Calculated properties

[MEAM (force field)] Ni3FeMn2 (space group Pmmm) (remark: doubtful: it relaxed to a cell whose proportions differ from the given one's by over 8%): Hill shear modulus = 64.94 GPa, VRH-averaged elastic modulus E = 172.6 GPa
[MACE-MPA-0 (machine-learned potential)] SnTaSr2O6 (space group P4/mmm): B_0 = 73 GPa
[GGA-PBE] B2PN (space group P-4m2): minimum optical phonon frequency ω_min at the Γ point (imaginary modes negative) = 410.8 cm-1
[LDA] Bi2K (space group Fd-3m): volume per atom = 34.4 Å³/atom
[PBE+D3(BJ)] In8Te3Se3S2 (space group P3m1): volume per atom = 30.8 Å³/atom
[GGA-PBEsol] NbTaRb2O6 (space group Pmm2) (remark: doubtful): hole effective mass (harmonic mean over directions) = 1.456 m_0
[PBE0] ZnHgCdS3 (space group P3m1): theoretical minimum direct energy gap = 2.032 eV
[RPBE] orthorhombic ditungsten carbide: electronic density of states near the Fermi level (within about 0.4 eV) = 0.470 states/eV per atom
[GW (G0W0 from PBE)] zinc blende Si0.5Ge0.5: theoretical minimum direct energy gap = 2.548 eV
[SevenNet-l3i5 (machine-learned potential)] Ni2Pd3Co (space group C2/m), uniaxial strain ε = -4.5% along [001]: volume per atom = 13.4 Å³/atom
[GGA-PBEsol] ZnHg2CdS4 (space group Amm2), biaxially strained by +4.5% in the (100) plane: volume per atom = 24.8 Å³/atom
[HSE] MnCdSe2 (space group Cm): maximum local spin moment = 4.432 Bohr magnetons
[LDA] wurtzite AlP (space group P63mc), at 4 GPa: theoretical minimum direct energy gap = 2.422 eV [experiment: AlP (zincblende, F-43m) at ambient pressure: smallest direct gap 3.62 eV (300 K, excitonic gap, photoluminescence)]
[GFN1-xTB (tight binding)] GeSi2N4 (space group Imma), uniaxial strain ε = +1.2% along [100]: strain-induced change in total energy = 1.587 meV atom⁻¹, longitudinal stress in uniaxial tension (+) or compression (−) = 4.449 GPa
[PET-MAD-S 1.6+D3(BJ) (machine-learned potential)] AlGaPSb (space group R3m): volume per atom = 24.1 Å³/atom
[r²SCAN] alpha-Ta5Si3 (space group I4/mcm), started as I4/mcm: electronic density of states near the Fermi level (within about 0.4 eV) = 0.340 states/eV per atom
[PBE+U] Al9Ir3Eu2 (space group Cmcm): ΔH_f = -0.71 eV per atom
[GGA-PBEsol] ordered Hf0.75Ti0.25N (space group Cmmm): electronic density of states near the Fermi level (within about 0.2 eV) = 0.373 states/eV per atom, Hill shear modulus = 172.0 GPa, VRH-averaged elastic modulus E = 428.2 GPa, polycrystalline Poisson's ratio ν (Hill average) = 0.245, polycrystalline longitudinal sound velocity = 6.480 km/s, transverse elastic wave velocity in the polycrystal = 3.766 km/s
[MACE-MPA-0 (machine-learned potential)] CoFe2Mn (space group Immm): Hill shear modulus = 79.36 GPa, VRH-averaged elastic modulus E = 201.3 GPa, polycrystalline Poisson's ratio ν (Hill average) = 0.269, polycrystalline longitudinal sound velocity = 5.578 km/s, transverse elastic wave velocity in the polycrystal = 3.138 km/s, elastic Debye temperature θ_D = 458.9 K
[r²SCAN+rVV10] Hf2Zr2Ti3N7 (space group R3m), +0.75% biaxial strain in the (0001) plane: electronic density of states near the Fermi level (within about 0.4 eV) = 0.337 states/eV per atom
[optB86b-vdW] CrBr3, sheet, +1.5% biaxial strain in its plane: ionization potential (IP) = 6.41 eV
[GGA-PBEsol] CuAlCl4 (space group P-42c), -0.5% uniaxial strain along [001] (remark: without LO-TO splitting): highest optical phonon frequency at Γ = 499 cm-1
[LDA] BaFCl (space group F-43m), pressurized to 4 GPa: minimum optical phonon frequency ω_min at the Γ point (imaginary modes negative) = 137.7 cm-1
[r²SCAN+rVV10] Mo2W2Se3Te5 (space group Pm), +1.5% uniaxial deformation along [010], cell otherwise fixed: electronic density of states near the Fermi level (within about 0.4 eV) = 0.269 states/eV per atom, strain-induced change in total energy = 2.251 meV atom⁻¹, longitudinal stress in uniaxial tension (+) or compression (−) = 1.915 GPa